DFT results

According to r2SCAN+rVV10, Ge2BiSbTe5 [R3m] has a lattice parameter along the a axis of 4.234 Å and a cell length c of 54.06 Å. At the DFT-PBEsol level, an As substitutional on P (AsP) (next to 2 Ga and 2 In) in orthorhombic GaIn₃P₄ [Amm2] (+2.25% biaxial strain in the (001) plane, 1/16 doping) shows a substitution energy E_sub of -0.05 eV. According to WC, zincblende InN (110) (14.3 Å thick film) has a valence band maximum below the vacuum level of 5.22 eV. According to r2SCAN+SOC, trigonal WSi₃C₄ (112̄0) [P3m1] (6.2 Å thick film) (remark: doubtful: it includes the strain energy of another functional's geometry) has a surface formation energy of 2.41 J/m². As measured, undoped SiC (4H, P63mc) has a band gap of 3.26 eV (indirect). According to DFT-PBE, a P substitutional on C (PC) (site 2 of 2) in 4H-SiC (1-in-16 replacement) has a calculated width of the largest electronic gap close to EF of 1.037 eV and a calculated energy gap between occupied and unoccupied states of 0.000 eV. According to DFT-r2SCAN, trigonal AlIn₂P₃ [P3m1] has a lattice parameter along the a axis of 4.069 Å and a cell length c of 9.990 Å. At the DFT-PBE level, orthorhombic AlSb (110) [Cmcm] (16.7 Å thick film) (remark: doubtful: it includes the strain energy of another functional's geometry) shows a surface formation energy of 0.31 J/m². According to PBE+D3(BJ), a neutral Se-on-Sn antisite defect (SeSn) (next to 3 S and 3 Se) in trigonal Sn₂HfS₄Se₂ [P3m1] (simulation box of 36 atoms) has a mean outward relaxation of the nearest neighbours around the defect of -0.023 Å and a largest displacement magnitude among host-lattice atoms of 0.041 Å. According to SCAN, orthorhombic AlBPN [Pmc2₁] has an electron band mass of 0.53 m0. At the RPBE level, orthorhombic Ni₂GeSi (110) [Pmm2] (6.9 Å thick film) (remark: doubtful: it includes the strain energy of another functional's geometry) shows a surface formation energy of 0.62 J/m². According to WC, a Ta substitutional on Ti (TaTi) (site 2 of 3) in monoclinic Ti₄GeSi₇ [C2] (1-in-8 replacement) has a density of states within about 0.4 eV of the Fermi energy of 0.320 states/eV per atom. At the PET-OMAD-S (machine-learned potential) level, monoclinic ZrGeSi₄N₈ [C2/m] shows a volume per atom of 9.5 Å3/atom.